Computed values

(001)-oriented rock-salt MgS surface in #225, 12.9-Å-thick slab / DFT (PBEsol) / electron affinity χ: 2.80 eV
orthorhombic GeS in #62 / PBE0@PBE / calculated energy gap: 2.34 eV; vs expt.: band gap 1.6 eV